Simulation summary

crystal	space group	functional	enthalpy of formation [eV atom⁻¹]
Hf5CrN6	P4/mmm	GGA-PBEsol	-1.74
Sn3Ge8Si3	Cm, #8	SevenNet-0 (machine-learned potential)	0.05